Calculated properties

| Crystal | Space group | System | Theory | Remark | Workfunction [eV] |
|---|---|---|---|---|---|
| Al1 As2 Zr6 | - | (10-10) surface slab, about 13 Å thick (on the ordered crystal's own axes), with Sc for the outermost Zr | r2SCAN | - | 3.21 |
| monoclinic Ag5 Se6 Sn1 (010) surface | No. 12 | 17.3 Å film | r2SCAN | - | 5.10 |
| hexagonal Au1 Ge1 La1 (11-20) surface | No. 187 | 8.8 Å film | PBEsol | - | 3.72 |
| Co2 Ni5 Pd2 | - | (100) surface slab, about 10 Å thick (on the ordered crystal's own axes), with Fe for the outermost Co | r2SCAN | - | 4.17 |
| tetragonal Pd5 Sc1 Zn4 (110) surface | No. 123 | 4.5 Å film | AM05 | - | 3.88 |
| CuGeP2 | I-42d | (110) surface, 3.7 Å film | optB88-vdW | - | 5.41 |
| RuPtNi2Al2 | P4mm | (110) surface, 3.9 Å film | PBEsol | - | 4.91 |
| tetragonal ordered Ta0.5Nb0.5W (110) surface | No. 123 | 11.3 Å film | r2SCAN | - | 4.76 |
| HfSnS2Te2 | P2/m | sheet, 1 layer | rev-vdW-DF2 | doubtful | 5.62 |
| Ni2 Pt1 Ti2 | - | (100) surface slab, about 10 Å thick (on the ordered crystal's own axes), with Pd for the outermost Ni | PBEsol | - | 4.03 |
| rhombohedral Au1 Cu2 Sn4 (0001) surface | No. 166 | 8.9 Å film | r²SCAN+D3(BJ) | - | 4.46 |
| hexagonal Po1 Ti1 (10-10) surface | No. 194 | 6.4 Å film | rev-vdW-DF2 | - | 4.11 |
| D019 Ti3In (10-10) surface | - | 10.1 Å film | v2-sregTM | - | 4.25 |
| LuIrSn | P-62m | (10-10) surface, 6.4 Å film | PBEsol | - | 3.74 |
| tetragonal Pd2 Sc2 Sn1 (100) surface | No. 127 | 3.7 Å film | PBEsol | - | 4.02 |
| cubic Al1 Ir1 Ru1 Ti1 (110) surface | No. 216 | 6.4 Å film | LDA | - | 4.86 |
| Rh3Al4 | R-3m | (0001) surface, 20.2 Å film | HSE06 | - | 4.50 |
| tetragonal Nb1 Ni2 (001) surface | No. 139 | 7.8 Å film | r²SCAN+rVV10 | - | 5.15 |
| orthorhombic Ru6 Si1 V5 (010) surface | No. 65 | 19.0 Å film | PBEsol | - | 4.86 |
| hexagonal Co2 Ga3 Ti3 (10-10) surface | No. 189 | 5.7 Å film | PBEsol | - | 4.23 |
| tetragonal Cu4 Mg1 P2 (001) surface | No. 136 | 3.7 Å film | r2SCAN | - | 4.16 |
| rhombohedral Ni3 Sn4 (10-11) surface | No. 166 | 10.5 Å film | r2SCAN | - | 4.51 |
| tetragonal Al1 Mo1 (100) surface | No. 129 | 9.6 Å film | PBEsol | - | 4.14 |
| orthorhombic C2 Tc1 U1 (001) surface | No. 62 | 5.5 Å film | optPBE-vdW | - | 4.91 |